According to BEEF-vdW on rev-vdW-DF2 geometries, an ordered monolayer of the carboxylic acid C7HF5O2 (R-COOH → RCOO* + ½ H2, R = pentafluorophenyl) on clean iridium (111) surface (areal density 3.14 nm⁻², 2-molecule supercell) (remark: not checked against measurements) has a work function of the unfunctionalized surface of 5.72 eV.